First-principles data

Compound & Symmetry & Case & measured & Theory & Remark & Result \\
\hline
Ga₂Al₂SiO₈ & Cm, no. 8 & germanium-for-aluminum substitution (6-fold site), 1 in every 4 substituted & - & PBE & - & a-axis lattice constant 12.47 Å; b lattice parameter 2.960 Å; cell length c 9.380 Å; average of the 6 shortest interatomic distances from the doping site 2.071 Å; relative variation of the volume per atom 3.625 % \\
phosphorus (P) & - & substitutional antimony dopant in a sheet, 1 in every 32 substituted & - & WC & doubtful & ionization potential (IP) 5.96 eV \\
titanium orthosilicate (TiSiO₄) & Cmmm, no. 65 & (100)-oriented surface, thickness t = 12.6 Å & - & PBE & - & ionization potential (IP) 7.56 eV \\
ordered SnPbSe₀.₅S₁.₅ & I4/mmm, no. 139 & - & - & PBEsol & - & calculated density 6.747 g cm⁻³; average distance from each atom to its closest neighbor 2.916 Å; a-axis lattice constant 5.878 Å; cell length c 11.78 Å; average distance from Se to its 6 nearest neighbors 2.964 Å; average distance from S to its 6 nearest neighbors 2.934 Å \\
CoP & Pnma & (001) surface, 10.9 Å film & - & PBE & - & vacuum work function 4.80 eV \\
magnesium orthostannate (Mg₂SnO₄) & Pbam, no. 55 & (100)-oriented surface, thickness t = 13.0 Å & - & PBE & - & surface energy γ 1.52 J m⁻² \\
zinc-blende indium phosphide & F4̄3m, no. 216 & (110)-oriented surface, thickness t = 6.3 Å & bulk InP (zinc blende, F-43m): band gap = 1.34 eV (300 K) & revPBE & - & calculated E_g (direct) 1.202 eV \\
GaAlO₃ & - & 2D sheet & - & HSE06 & doubtful & electron affinity 6.63 eV \\